Within the study of doping limits (r2SCAN, against HSE06's band edges), In19AlSb4As16 in P1 is found to have a VBM-referenced Fermi energy at the hole-doping limit of -0.56 eV and an EC − EF at the n-type doping limit of -1.03 eV. Within r2SCAN+rVV10, Al2Ag2HTe4 in I222, no. 23 (no spin) is found to have a V/N of 25.5 Å³/atom. Within r2SCAN+rVV10, Sr5N3 in C2/m, no. 12 is found to have a V/N of 25.8 Å³/atom. Within r²SCAN, RhEr2K3S6(001) surface in C2/m, no. 12 is found to have a γ_surf of 0.58 J m-2.